First-principles data

We ran PBEsol on Si$_{3}$GeSn$_{2}$ in P3m1, trigonal and found that its electronic DOS in a window of about ±0.4 eV centered on the Fermi energy is 0.093 states/eV per atom.
We ran LAK on NbTi$_{3}$Hf$_{2}$N$_{6}$ in C2/m, monoclinic and found that its electronic DOS in a window of about ±0.4 eV centered on the Fermi energy is 0.402 states/eV per atom.